Calculated properties

Ge₂Sn(100) in No. 12, slab thickness 9.0 Å, H-passivated by DFT (PBEsol) => surface energy relative to the bulk and H2 molecules 0.645 J/m²
Si in C2/m, (100) surface, 12.0 Å film, hydrogen-capped by rVV10 (remark: doubtful: it includes the strain energy of another functional's geometry) => surface energy relative to the bulk and H2 molecules 0.151 J/m²